Computed values

Ir7Rh (Fm-3m), neutral Rh vacancy, 32-atom cell by HSE06 hybrid DFT => DOS near E$_F$ (about ±0.4 eV) 0.749 states/eV per atom
Pt₂RhSc (No. 123), neutral V_{Sc}, 32-atom host supercell by HSE06 hybrid DFT => DOS near E$_F$ (about ±0.4 eV) 0.638 states/eV per atom
Mg$_8$ScPt$_6$ (R$\bar{3}$), neutral carbon at an interstitial site (C$_{\mathrm{i}}$), 30-atom cell by MS-B86bl => DOS near E$_F$ (about ±0.4 eV) 0.381 states/eV per atom
D022 NbAl3 (I4/mmm), Ru substituting for Nb, 1 in 9 by vdW-DF2 => DOS near E$_F$ (about ±0.4 eV) 0.241 states/eV per atom
Sc2S (P63mc) by HSE06 hybrid DFT => DOS near E$_F$ (about ±0.4 eV) 0.722 states/eV per atom
YZrIr (P31m), neutral iridium self-interstitial (Ir$_{\mathrm{i}}$), 27-atom cell by r2SCAN meta-GGA => DOS near E$_F$ (about ±0.4 eV) 0.841 states/eV per atom
ordered Hf$_{0.75}$Ti$_{0.25}$Bi (Pmmn), neutral vacant hafnium site (Va$_{\mathrm{Hf}}$) (next to 5 Bi, 3 Hf and 1 Ti), 32-atom cell by rVV10 => DOS near E$_F$ (about ±0.4 eV) 0.915 states/eV per atom
Zr$_2$AlFe$_7$Au$_2$ (Cmm2), close pair by HSE06 hybrid DFT => DOS near E$_F$ (about ±0.4 eV) 0.430 states/eV per atom, spin polarization near E$_F$ -26.25 %, net spin magnetic moment per cell 35.31 Bohr magnetons, highest spin magnetic moment among all atomic sites 3.058 Bohr magnetons
ZrTi3N4 (Cmmm), O substituting for N (next to 5 Ti and 1 Zr), 6.25% O by DFT (PBEsol) => DOS near E$_F$ (about ±0.4 eV) 0.404 states/eV per atom
HfTaW$_2$Si$_2$ (Fmm2), titanium atom occupying a tungsten lattice site (Ti$_{\mathrm{W}}$), 25% Ti by DFT (PBEsol) => DOS near E$_F$ (about ±0.4 eV) 0.650 states/eV per atom
Au$_3$Cu$_{13}$ (Amm2), neutral vacant gold site (Va$_{\mathrm{Au}}$) (next to 1 Au and 11 Cu), 32-atom cell by r2SCAN+D3(BJ) => DOS near E$_F$ (about ±0.4 eV) 0.293 states/eV per atom
La$_2$Pd$_4$Ge$_3$Si (P$\bar{4}$m2) by r2SCAN+SOC => DOS near E$_F$ (about ±0.4 eV) 0.509 states/eV per atom
Al2PAs (P-6m2), S substituting for As, 1 in 9 by r2SCAN meta-GGA (remark: doubtful) => DOS near E$_F$ (about ±0.4 eV) 0.087 states/eV per atom
IrNiCu2Al4 (Cmm2), neutral Ir vacancy, 32-atom cell by MS-PBEl => DOS near E$_F$ (about ±0.4 eV) 0.301 states/eV per atom
Pd$_8$Ge (I4/mmm), neutral germanium antisite on the palladium site (Ge$_{\mathrm{Pd}}$) (next to 2 Ge and 10 Pd), 27-atom cell by r2SCAN meta-GGA => DOS near E$_F$ (about ±0.4 eV) 0.830 states/eV per atom
Cr$_9$Ru$_4$ (R$\bar{3}$m), manganese atom occupying a ruthenium lattice site (Mn$_{\mathrm{Ru}}$) (16-fold site), 1 in 16 by DFT (PBEsol) => DOS near E$_F$ (about ±0.4 eV) 1.102 states/eV per atom, spin polarization near E$_F$ -1.81 %, net spin magnetic moment per cell 1.156 Bohr magnetons, highest spin magnetic moment among all atomic sites 2.081 Bohr magnetons